{"formula": "quartz-type germanium dioxide", "case": "Al at the Ge position paired with Y at the Ge position, charge -1, spin 1/2, about C1 symmetry, nucleus: Ge with 4 O at 1.71 to 1.75 Å, 3.58 Å from the atom with the most spin", "xc": "DD-PBE0 on HSE06 geometries", "CQ(⁷³Ge) [MHz]": 23.5, "net spin within the atom's Voronoi cell [electrons]": -0.001}